Simulation summary

DFT (r2SCAN) run on Ge dangling bond (backed by two O and one Ge) with B in place of the Ge near the interface of GeO2 on Ge(001) (model 2), 1.2 Å deep in a-GeO₂, measured from interface 1 (remark: one site in one model; not checked against measurements) finished: passivation reaction energy (negative if exothermic) exchanging atoms with α-rhombohedral B and Ge (Fermi level at mid-gap of Ge) = -2.04 eV